Calculated properties

Formula & Symmetry & System & Theory & Result \\
\hline
palladium tantalum telluride PdTa$_2$Te$_6$ & C2/m, No. 12 & freestanding sheet, layer count 1 & rVV10 & cleavage energy 0.45 J m-2 \\
SnSeS & Pc & - & rev-vdW-DF2 & harmonic average of the effective mass of holes over crystal directions 0.428 m_0 \\
intermetallic TiNb$_4$Mo$_5$ (1 1 0) & P4/mmm, No. 123 & 6.8 Å slab & HSEsol & work function 4.79 eV \\
titanium tin sulfide TiSn$_3$S$_8$ & P2/m, No. 10 & freestanding sheet, 2-layer stack & DFT (r2SCAN) & calculated energy band gap 0.78 eV \\